Calculated properties

Task: estimate the PET-OMat-S (machine-learned potential) result for Li3CeBi2 in P-3m1, #164 (-1.5% (10-10) biaxial strain) (remark: without LO-TO splitting).
Answer: highest optical phonon frequency at Γ 355 1/cm

Q: What does LDA give for AgBSeS in Cc, #9?
A: The computed Eg is 1.2 eV.

Q: What does HSE06 give for Rh2AgSn in Fm-3m, #225?
A: The lowest zone-centre optic mode frequency (negative when imaginary) is 161.7 1/cm.

Task: estimate the mBJ result for ZnCrF6 in R-3, #148 (ε_[0001] = -2.4%, uniaxial).
Answer: max. atomic spin moment ms 1.600 μ_B